Calculated properties

monoclinic ZrO2 in P21/c, Cd on Zr's site, charge -1, spin 1/2, about C1 symmetry, nucleus: Zr with 7 O at 2.10 to 2.17 Å, 2.1 Å from the atom with the most spin
functional: DFT-HSE06
remark: this charge is never the stable one
⁹¹Zr nuclear quadrupole coupling constant (NQCC): -37.2 MHz
quadrupolar asymmetry parameter η$_Q$: 0.10
N↑ − N↓ in the atom's Voronoi cell: -0.018 electrons
spin-up minus spin-down s occupation in the atom's PAW sphere: -0.003 electrons
spin-up minus spin-down p occupation in the atom's PAW sphere: -0.001 electrons
d-projected spin magnetization within the atom's PAW sphere: -0.013 electrons